At the r²SCAN+rVV10 level, a single Na adatom on free-standing pristine monolayer 1H-MoS<sub>2</sub> under 2% biaxial tensile strain (relaxed adsorption geometry) (remark: the spin state depends on the k-mesh) shows a Hirshfeld moment of Na of 0.00 μB and a net spin moment of 1 μB.